Calculated properties

We ran ωB97M-V//r2SCAN+rVV10 on the reaction Ga* + F* + HBr(g) → GaBr* + HF(g) at a top Ga atom (originally bonded to 5 F) on GaF3(01-12) at its fivefold site (2.01 nm² supercell) (remark: not checked against measurements; a state may be metastable) and found that its reaction energy of the ligand's uptake is -0.26 eV.
We ran r2SCAN+rVV10 on a surface Al atom (bonded to 6 Al, and to C of the adsorbate; 0.6 Å above the adsorbate-free surface's top heavy atom; one of 2 alike) beside the adsorbed product of the step AlMe2* → AlMe* + Me* (earlier: AlMe3 monomer dissociates at its bond to Me) on bare Al(111) (coverage 0.91 per nm²) (remark: the product may have lower forms) and found that its minimum bond distance r_min(Al–Al) is 2.87 angstrom, its maximum Al–Al bond length is 2.91 angstrom and its bond length between surface Al and adsorbate C is 2.01 angstrom.
When EtCp–SiI2 bond breaking, cyclo[C(CH2CH3)(SiI2)CHCHCHCH]* → (EtCp)* + SiI2*, on Ni/Si-terminated NiSi (010) (lattice parameters b < a < c) is calculated with harmonic transition-state theory on RPBE//rev-vdW-DF2 (remark: a lower path, on which other bonds change too, may exist; may include a sideways shift of the top layer, which this method favours; only an estimate, as no saddle converged), the log10 of the forward rate constant in s⁻¹ at 200 °C is 2.8, the log10 of the forward rate constant in s⁻¹ at 300 °C is 4.8, the log10 of the forward rate constant in s⁻¹ at 400 °C is 6.2 and the log10 of the reverse reaction rate per site in s⁻¹ at unit coverages and 300 °C is -0.3.
We ran r2SCAN+rVV10//rev-vdW-DF2 on the dissociation of adsorbed SiH2I2 into adsorbed SiH2I and adsorbed I on the Si-terminated (011) surface of PtSi (b < a < c setting) precovered with 15.8 Si per nm² (supercell area of 1.58 nm²) (remark: the same calculation in rev-vdW-DF2 missed its lab check on clean surfaces' barriers; the search may have missed a lower arrangement of the layer) and found that its activation energy from the adsorbed reactant is 0.25 eV and its ETS relative to the gas-phase reactant is -0.38 eV.
When an O vacancy holding one H in amorphous In-Sn oxide (In:Sn = 5:1) (n-type limit (EF at the CBM), references ½O2 and ½H2) is calculated with r²SCAN (remark: a learned potential made the glass; not checked against measurements), the formation energy standard deviation among defect sites, charge +1 is 0.46 eV.
We ran HSE06 ΔSCF on r2SCAN+rVV10 geometries on a surface O atom (bonded to H and 2 Zr; 0.2 Å below the adsorbate-free surface's top heavy atom) beside reacted EtSH (split into C2H5S (on Zr) and H (on O)) on bare monoclinic ZrO2(001) (coverage 0.93 per nm²) (remark: its lab check passed, but had no case like this; the surface is metastable, as it has a lower form; other products may be lower) and found that its O 1s BE (vs. E_vac of the adsorbate-free surface, one-point calibration to experiment) is 536.95 eV and its O 1s core-level shift with respect to the substrate line is 1.27 eV.
We ran r2SCAN with half a core hole on an O atom (neighbours Zn at 1.89 Å (which has 4 O), In at 2.11 Å (6 O), In at 2.18 Å (6 O), In at 2.27 Å (6 O)) in amorphous In-Zn-O with In:Zn = 2:1 (quenched structure 7, no defects, broadening of 1 eV, energy axis shifted so the ZnO peak matches experiment) (remark: not checked against measurements; a learned potential made the glass) and found that its absolute height of the 1st of 3 peaks in the oxygen K-edge absorption spectrum is 0.80 Mb, its O K-edge XANES peak height (absolute cross section, 2nd of 3 peaks) is 1.32 Mb and its O K-edge NEXAFS cross section at the 3rd of 3 maxima is 0.56 Mb.
We ran r²SCAN on dissolved Pd in TaC (space group Fm-3m) (rich limits set by the pure elements or spontaneous vacancies, ignoring other compounds) (remark: not checked against measurements) and found that its activation energy for interstitial diffusion at equilibrium under Ta-rich conditions, referenced to the most stable site is 7.34 eV and its activation energy for interstitial diffusion at equilibrium under C-rich conditions, referenced to the most stable site is 7.55 eV.
When the etch step (*Ge)(*Si)(*SiCl)SiCl + Cl(g) → (*Si)(*SiCl)SiCl2 + *Ge• (Cl• breaking the Si-Ge back bond, from the Si side; Ge in place of one of the site's Si neighbours) on mono-Cl-terminated Si(100)-(2×1) (one Cl bonded to each dimer atom) (1.18 nm² supercell) is calculated with rev-vdW-DF2//r2SCAN+rVV10 (remark: r2SCAN+rVV10 missed its lab check on barriers; its electronic state is in doubt; other bonds change too; semilocal DFT tends to lower or remove radicals' barriers; the etchant has already bound at the start; the path was followed in a higher electronic state; the saddle may be that of another motion; without the halogen atom's spin-orbit coupling), the ETS − E_separated reactants is -0.31 eV.
We ran HSE06 ΔSCF on r2SCAN+rVV10 geometries on a Si atom (bonded to 3 H and Si; 2.1 Å above the adsorbate-free surface's top heavy atom) of intact adsorbed Si2H6 on fluorine-terminated m-HfO2(001) with a bridging F density of 7.6 nm⁻² (adsorbed at an areal density of 0.95/nm²) (remark: not checked against measurements; one of several forms of this termination; the surface is metastable, as it has a lower form) and found that its Si 2p3/2 core-level shift (CLS) from the line of Si with bonds to 3 H and to Si in gas-phase Si2H6 is -0.25 eV.
We ran binary-encounter-Bethe (BEB) theory on G0W0 levels//ωB97X-D3(BJ) on gaseous GeF4 (name: germanium tetrafluoride) (remark: not checked against measurements) and found that its total electron ionization cross section at 500 eV is 4.24 Å² and its total electron ionization cross section at 1000 eV is 2.71 Å².
We ran rev-vdW-DF2 on an ordered monolayer of the alcohol C10H5F17O (R-OH → RO* + ½ H2, R = 1H,1H,2H,2H-perfluorodecyl) on bare Ag(111) (2.78 molecules per nm², 1 per cell) and found that its n(gauche) for the tail bonds is 0 per cell, its avg. no. of bonds to substrate is 3 per molecule and its mean d(O_mol–Ag_surf) is 2.30 angstrom.
We ran optB88-vdW//rev-vdW-DF2 on MoO2(acac)2 adsorbed on Mo(321) precovered with 5.4 CH3 per nm² (1.67 nm² cell, acac: acetylacetonate) (remark: the same calculation in rev-vdW-DF2 missed its lab check on clean surfaces; the layer rearranges into a higher form than its reference, and a lower one may exist; the search may have missed a lower arrangement of the layer) and found that its adsorption energy E_ads (negative = bound) is -4.83 eV.
We ran PBEsol on HSE06 geometries on the Ge_Si-Hf_Si complex in low quartz (silicon dioxide) (charge -1, spin 1/2, about C1 symmetry, nucleus: Si with 4 O at 1.59 to 1.63 Å, 3.08 Å from the atom with the most spin) (remark: a lower, rearranged state exists) and found that its integrated spin magnetization in the atom's Voronoi volume is 0.005 electrons.
When the band of the rock of CH3 bonded to N (the lower in wavenumber of 2 such; 2 modes per cell) at the reacting site before the step N-Hf(NH2)(NEtMe)2* + NH3 → N-Hf(NH2)2(NEtMe)* + HNEtMe (earlier: Hf(NEtMe)4 binds at N-H and loses NEtMe as HNEtMe, then NH3 replaces the grafted group's NEtMe with NH2, releasing HNEtMe) on β-Si3N4(0001) (NH2: 6.0 nm⁻², NH: 6.0 nm⁻²) (1.5 nm² surface cell) is calculated with r2SCAN+rVV10 (remark: not checked against measurements), the infrared band strength per cell for out-of-plane polarisation is 0.7 km/mol.
We ran rev-vdW-DF2//r2SCAN+rVV10 on the ligand transfer F* + Al(CH3)3 → CH3* + AlF(CH3)2, which hands CH3 to a top Hf atom (originally bonded to 6 F) on amorphous HfOF2 (1.39 nm² cell) (remark: r2SCAN+rVV10 missed its lab check on barriers; a higher saddle may lie on the way; a more strongly bound state lies off this path; one site of one small amorphous model; the barrier may be largely the molecule's release from another site) and found that its overall energy barrier, desorption included (largest energy rise from any state to any later state) is 1.73 eV.
We ran r2SCAN+rVV10//rev-vdW-DF2 on the reaction Ni(iPr-dad)2* → Ni(CH3CH(CH2)NCHCHNCH(CH3)CH3)(iPr-dad)* + H* on Al-terminated NiAl(100) (iPr-dad: 1,4-diisopropyl-1,4-diazabutadiene) (remark: this method puts whole depositions too far uphill) and found that its reaction energy relative to isolated adsorbed species, without coadsorbate interactions is -3.77 eV.
We ran HSE06 ΔSCF on r2SCAN geometries on an In atom (with a share of the trapped electrons; neighbours O at 2.09, 2.18, 2.38 and 2.40 Å; nearest metal Zn at 2.88 Å; 1.54 Å from the defect) at an O vacancy (charge 0; the missing O was bonded to 1 In, 1 Ga and 2 Zn; nearest metals In at 1.5 Å, Zn at 1.8 Å, Ga at 2.0 Å, Zn at 2.5 Å and Ga at 3.6 Å) in amorphous indium gallium zinc oxide with an atomic ratio of In:Ga:Zn = 1:3:2 (remark: not checked against measurements; a learned potential made the glass) and found that its In 3d core-level shift (CLS) from the mean In binding energy in the pristine film is -0.74 eV.
We ran r2SCAN ΔSCF on r2SCAN+rVV10 geometries on a C atom (bonded to 3 F and C; one of 2 alike) of intact adsorbed hexafluoroacetylacetone (enol) on O-covered Ir(111) (0.25 ML, fcc sites, 2×2) (adsorbed at an areal density of 0.98/nm²) (remark: not checked against measurements; a bond of the surface opens) and found that its core-level C 1s binding-energy shift (relative to C bonded to 3 F and C in gaseous Hhfac, a mean over 2 such atoms, after adding the adsorbate-free surface's work function) is -1.76 eV, its initial-state part of the C 1s shift (relative to C bonded to 3 F and C in gaseous Hhfac, a mean over 2 such atoms, after adding the adsorbate-free surface's work function) is 0.10 eV and its final-state (screening) part of the C 1s shift (relative to C bonded to 3 F and C in gaseous Hhfac, a mean over 2 such atoms, after adding the adsorbate-free surface's work function) is -1.86 eV.
We ran ωB97M-V on a saddle from the learned potential OrbMol-v2 on the gas-phase silylation ReCl5 + SiH2Cl2 → Re(SiHCl2)Cl4 + HCl (remark: not checked against measurements; DFT didn't confirm this saddle; strong spin-orbit coupling is left out) and found that its electronic energy of the transition state with respect to the separated reactants, triplet pathway is 109.2 kJ mol⁻¹.
When the Mn_Ga-Sn_Ga complex in wurtzite gallium(III) nitride (charge 0, spin 5/2, about C1 symmetry, nucleus: Ga with 4 N at 1.90 to 1.96 Å, 3.14 Å from the atom with the most spin) is calculated with HSE06 (remark: the isotropic part lacks core polarization), the gallium-69 contact hyperfine constant is 8.14 MHz and the anisotropic part (A∥ − a_iso)/2 of the ⁶⁹Ga hyperfine interaction is 0.58 MHz.
When an O atom (bonded to 2 In, 1 Ga and 1 Zn; to 1 In, 1 Ga and 1 Zn without the defect; 3.40 Å from the defect) at an O vacancy with one H 2.9 Å away (charge -1; as H on metal; the missing O was bonded to 2 In and 2 Ga; the metals nearest to the vacant site are Zn at 0.9 Å, In at 2.2 Å, In at 2.4 Å, Ga at 2.6 Å and Zn at 3.4 Å) in amorphous In-Ga-Zn oxide (In:Ga:Zn = 2:3:1) is calculated with LAK on r2SCAN geometries (remark: such values missed their lab check; a learned potential made the glass; metals trap two of the electrons, and in HSE06 such forms are almost never as stable as charge +1), the ¹⁷O QCC (C_Q) is 3.10 MHz.
We ran LAK ΔSCF on r2SCAN geometries on a metal with a share of the trapped electrons at interstitial H (charge -1; with two electrons trapped on metals) in amorphous phase of InGaZnO4 (270 K/ps quench) (remark: not checked against measurements; a learned potential made the glass; without the cell's charged background, about 0.2 eV higher per unit of positive charge; some sites may ionize in a larger cell; some sites aren't minima in HSE06; some sites include a lasting rearrangement of the glass; most sites are probably less stable than at charge +1) and found that its mean In 3d core-level binding-energy shift over 38 In sites (relative to the In mean in the defect-free film) is -0.43 eV, its In 3d BE shift vs. the defect-free film's In mean (lowest of 38 In sites) is -0.85 eV, its maximum ΔEB(In 3d) over 38 In-occupied sites, referenced to the mean for In in the defect-free film is 0.08 eV and its mean In 3d core-level binding-energy shift over the 18 sites bonded to 4 O (relative to the In mean in the defect-free film) is -0.48 eV.
When Si at the Rh(111)/TiN(001) coincidence interface (1 solute per 1.00 nm², 16:11 surface unit cell match, twist angle 4.3°, TiN strain 2.4% and -0.8%) is calculated with r²SCAN (remark: not checked against measurements; an idealized interface, with no sites tried inside the TiN; the host has moments that may be an artifact), the solute free-surface segregation energy, TiN fracture surface vs bulk Rh substitutional site (negative if favourable) is 2.23 eV.
When a Zn atom (bonded to 4 O; 3.09 Å from the defect) at an O vacancy holding one H (charge -1; as H on metal; the missing O was bonded to 1 In and 2 Zn; nearest metals Zn at 1.7 Å, In at 1.9 Å, Zn at 2.0 Å, Zn at 3.1 Å and Zn at 3.4 Å) in amorphous In-Zn-O with In:Zn = 1:1 is calculated with HSE06 on r2SCAN geometries (remark: such values missed their lab check; a learned potential made the glass; it may ionize in a larger cell; metals trap two of the electrons, and in HSE06 such forms are almost never as stable as charge +1), the ⁶⁷Zn NQCC (C_Q) is -31.6 MHz.
When the etch step *Al + *OH + HF(g) → *Al-F + H2O(g) (HF turning OH into H2O; once the site has reacted with 1 HF) on bare (1-102)-oriented α-Al2O3 surface (cell area 1.22 nm²) is calculated with transition-state theory on HSE06-D3(BJ)//r2SCAN+rVV10 (remark: not checked against measurements; a lower path may exist; the products lie above the transition state), the log10 of the forward rate per vacant site (s⁻¹) from the gas at a reactant partial pressure of 1 Torr and 600 °C is 4.3, the log10 of the rate constant in s⁻¹ for passage from the adsorbed state through the TS at 25 °C is -4.8, the log10 of the rate constant in s⁻¹ for passage from the adsorbed state through the TS at 250 °C is 3.1 and the log10 of the rate constant in s⁻¹ for passage from the adsorbed state through the TS at 600 °C is 7.2.
When an O atom (bonded to 3 In and 1 Zn; 3.84 Å from the defect) at an O vacancy (charge +2; the missing O was bonded to 2 In and 2 Zn; nearest metals In at 2.1 Å, Zn at 2.2 Å, In at 2.6 Å, Zn at 2.8 Å and In at 3.4 Å) in amorphous indium gallium zinc oxide with an atomic ratio of In:Ga:Zn = 5:1:3 is calculated with r²SCAN (remark: such values missed their lab check; a learned potential made the glass), the ¹⁷O QCC (C_Q) is -2.26 MHz and the η (EFG) is 0.64.
When the aqueous Ga(NH2)2(NH3)-NHGa(NH2)2(NH3) + HF + H3O⁺ reaction (Ga–N cleavage, GaN cluster model) (3 extra explicit H2O, [preassociated etchant] = 1 M, via initial coordination of the entering group to the metal) is calculated with ωB97M-V/C-PCM//B3LYP-D4 (remark: this method missed its lab check; the change with temperature is unreliable; the metal has fewer neighbors than in many solids, so may react far more easily than its film; the metal may hold too few waters; ωB97M-V's barriers on metals are below measured ones; forms with a further bridge, which can be much lower, were left out), the log10 k (Eyring, per bond, k in s⁻¹, 80 °C, 1 M preassociated etchant) is 2.6.
When the Gd_Ti defect in cubic STO (chemical potentials referenced to the elemental phases) is calculated with rev-vdW-DF2 with HSE06 band edges (remark: the guest's 4f shell is frozen; not checked against measurements), the E_form (EF at midgap) is 2.85 eV and the most stable charge state with the Fermi level at midgap is -1 e.
When a Zn atom (bonded to 5 O; 2.42 Å from the defect) at an O vacancy holding two H (charge +2; as one H on metal and a hydroxyl; the missing O was bonded to 2 In and 1 Zn; nearest metals Zn at 1.9 Å, In at 2.0 Å, In at 2.0 Å, In at 3.2 Å and Zn at 3.9 Å) in amorphous In-Zn oxide (In:Zn = 1:2) is calculated with HSE06 on r2SCAN geometries (remark: such values missed their lab check; a learned potential made the glass), the ⁶⁷Zn NQCC (C_Q) is -15.4 MHz.
We ran r2SCAN+rVV10 on the reaction AlMe2(OiPr) → AlMe(OiPr)* + Me* (dissociative adsorption) on clean Pt(111) (1.07 nm² supercell) (remark: its electronic state is in doubt; the saddle covers only a later part of the step) and found that its Bader charge on the reacting Al atom in the transition state is 2.36 e and its Bader charge on the reacting C atom in the transition state is -0.15 e.
When a Si dangling bond (backed by three Si, a centre of the Pb family) with added NH2 near the interface of Si(001)/Si4O5N2 interface (0.9 angstroms inside the silicon from interface 1) is calculated with HSE06 (remark: one site in one model; the site was built around H, so may be tight; a lower structure may be missing; not checked against measurements), the energy released on binding a free NH2 radical (positive if bound), charge 0 throughout is 2.42 eV, the Eb (positive = bound) vs. free NH2 radical, EF = E_VBM of Si is 2.42 eV, the ΔEb (positive if bound) vs. free •NH2, EF = (E_VBM + E_CBM)/2 of Si is 2.42 eV and the Eb relative to an isolated NH2 radical (positive if bound), EF at the conduction-band minimum of Si is 2.38 eV.